rev-vdW-DF2 run on 2H-MoTe2 (P63/mmc), at 1.5 GPa finished: length of lattice vector a = 3.510 Å, c lattice constant = 13.76 Å, crystal density = 7.944 g/cc, average distance from each atom to its closest neighbor = 2.723 Å, shortest Te nearest-neighbour distance = 2.723 Å, maximum distance from Te to its first-shell neighbors = 2.723 Å; vs experimental value: MoTe2 (hexagonal, P63/mmc) at ambient pressure: density = 7.7 g/cm³ (298 K); MoTe2 (trigonal prismatic coordination, P63/mmc) at ambient pressure: a = 3.517 Å